Computed values

DFT (PBE) run on hexagonal-diamond Ge (space group P63/mmc), (11-20) surface, 8.1 Å film, hydrogen-capped finished: electron affinity = 3.3 eV
PBE+D3(BJ) run on rhombohedral Al4C3 (space group R-3m), (11-20) surface, 6.6 Å film finished: electron affinity = 3.2 eV
DFT-LDA run on (010) Pb4SnSe5 surface (space group #166), 4.3 Å thin film finished: electron affinity = 3.7 eV
r²SCAN+rVV10 run on (11-20) Ga2AlAs3 surface (space group #156), 10.0 Å thin film finished: electron affinity = 4.3 eV
HSEsol run on (0001) alpha-quartz SiO2 surface (space group #152), 5.5 Å thin film finished: electron affinity = 4.4 eV [observed: SiO2 (phase not stated): electron affinity 0.9 eV]
rSCAN run on (110) zinc-blende BP surface (space group #216), 16.1 Å thin film finished: electron affinity = 5.1 eV
DFT (PBE) run on (110) antifluorite Na2Se surface, 19.3 Å thin film finished: electron affinity = 2.7 eV
r²SCAN+rVV10 run on rhombohedral MoS2, isolated sheet, 1L finished: electron affinity = 4.2 eV [observed: MoS2 (P63/mmc): electron affinity 4 eV]
HSE06@PBE run on (010) AlBN2 surface (space group #8), 6.8 Å thin film finished: electron affinity = 2.4 eV
DFT (PBE) run on (11-20) SnCdSeTe surface (space group #160), 4.3 Å thin film finished: electron affinity = 3.4 eV
HSE06@PBE run on In5GaSe6 (space group #8), isolated sheet, 2 ML (remark: doubtful) finished: electron affinity = 4.2 eV
DFT (PBEsol) run on InAlPBi (space group R3m), (11-20) surface, 8.6 Å film finished: electron affinity = 3.9 eV
PBE+D3(BJ) run on (11-20) Cd5S3SeTe surface (space group #160), 4.2 Å thin film finished: electron affinity = 3.6 eV
rSCAN run on GeSi3 (space group Fmm2), (100) surface, 11.7 Å film, hydrogen-capped finished: electron affinity = 3.7 eV
r2SCAN meta-GGA run on (11-20) Ge3C surface (space group #187), 7.3 Å thin film finished: electron affinity = 4.4 eV
rSCAN run on ZrSSe (space group #164), isolated sheet, 1L (remark: doubtful) finished: electron affinity = 5.3 eV
HSE06 hybrid DFT run on Sn2GeSe6 (space group #12), isolated sheet, 2 ML (remark: doubtful: the step to a band edge, which was taken from another method's bands, may not hold here) finished: electron affinity = 5.4 eV
r2SCAN meta-GGA run on (11-20) Si2GeSn surface (space group #160), H-terminated 4.1 Å slab finished: electron affinity = 2.8 eV
r2SCAN meta-GGA run on Sb2Se3 (space group Pnma), sheet, 4 layers finished: electron affinity = 4.2 eV [observed: Sb2Se3 (Pnma): electron affinity 4.15 eV]
DFT (PBE) run on (11-20) Ga3AsSb2 surface (space group #156), 6.4 Å thin film finished: electron affinity = 4.5 eV
DFT (PBE) run on rhombohedral Sb (space group R-3m), (11-20) surface, 6.6 Å film finished: electron affinity = 4.4 eV
HSE06@PBE run on (010) Ga3AlP2As2 surface (space group #8), 8.0 Å thin film finished: electron affinity = 3.8 eV
r²SCAN+rVV10 run on (010) SnSi5 surface (space group #44), H-terminated 5.9 Å slab finished: electron affinity = 3.2 eV
HSE06@PBE run on Ge2PBr, I on the Br site (I_Br) in a sheet, 1 in every 8 substituted (remark: doubtful) finished: electron affinity = 3.9 eV